Simulation summary

Task: estimate the DFT-r2SCAN result for the Ti3IrO(1 1 0) surface in Cmcm, #63.
Answer: work function 3.51 eV

Q: What does DFT-HSE06 give for La2TiO5 in C2/c, #15?
A: The total magnetic moment per atom is 0.00 μB per atom.

Q: What does DFT-r2SCAN give for Ni26IrPt4AuGe30BAs in Pm, #6?
A: The total magnetic moment per atom is 0.00 μB per atom.

Task: estimate the RPBE result for the BaMgPt(0 0 1) surface in P4/nmm, #129.
Answer: energy of hydrogen adsorption with the revised Perdew–Burke–Ernzerhof (RPBE) functional -0.31 eV

Q: What does a fit to the RPA's screening (on r²SCAN's bands) give for Cs2Cd3S4 in Pnma, #62?
A: The inverse screening radius is 1.22 Å⁻¹.

Task: estimate the RPBE result for the SmCo2In(0 0 1) surface in Pmma, #51.
Answer: energy of hydrogen adsorption with the revised Perdew–Burke–Ernzerhof (RPBE) functional -0.27 eV, energy of nitrogen adsorption with the revised Perdew–Burke–Ernzerhof (RPBE) functional -0.04 eV and RPBE adsorption energy of H relative to that of N -0.24 eV

Task: estimate the r²SCAN+rVV10 result for Ag6BiO8(CO3) in R3m, #160.
Answer: E_form -0.53 eV/atom

Q: What does DFT-r2SCAN give for Hf2Ti6C3N4 in P4332, #212?
A: The E_form is -1.50 eV/atom.